We ran HSE06 on Li on Ga's site next to Si on Ga's site in wurtzite GaN [P63mc] (charge +1, spin 1, about C1 symmetry, nucleus: Ga with 4 N at 1.92 to 1.95 Å, 1.95 Å from the atom with the most spin) (remark: the isotropic part lacks core polarization) and found that its ⁶⁹Ga A-tensor eigenvalue of least magnitude is -50.9 MHz, its intermediate-magnitude principal value of the ⁶⁹Ga hyperfine tensor is -52.8 MHz and its ⁶⁹Ga principal hyperfine coupling constant (largest in magnitude) is -53.3 MHz.